| Compound | Space group | System | Functional | Result |
|---|---|---|---|---|
| WMoZrO8 | Cm | +1.5% [010] uniaxial strain | HSE | theoretical direct band gap 4.224 eV |
| AlCu2Mo | P4/mmm | - | GGA-PBEsol | elastic Debye temperature θ_D 455.9 K |
| GaCoFeV | F-43m | +1.6% [001] uniaxial strain | GGA-PBEsol | volume per atom 11.4 Å³/atom |
| AgBC4N4 | P-43m | +0.8% [001] uniaxial strain | HSE | theoretical direct band gap 6.160 eV; E_strained − E_unstrained 0.046 meV per atom; tension-positive uniaxial stress 0.054 GPa |
| AuRh2 | P-3m1 | - | PBEsol+DMFT | theoretical electronic band gap 0.00 eV |
| Al2GaScO6 | P-3m1 | +3% [0001] uniaxial strain, lateral dimensions fixed | r²SCAN | theoretical direct band gap 3.961 eV |
| Zn4HfGeO8 | C2/m | - | SevenNet-l3i5 (machine-learned potential) | volume per atom 11.6 Å³/atom |
| Pt2Sn2TiSe10 | C2/m | - | r2SCAN+D3(BJ) | minimum first-shell distance around Ti 2.589 Å; longest Ti bond length in the first coordination shell 2.595 Å |